Computed values

Task: estimate the MACE-MPA-0 (machine-learned potential) result for CNi$_3$ (R-3c).
Answer: lowest zone-centre optic mode frequency (negative when imaginary) 119.7 cm-1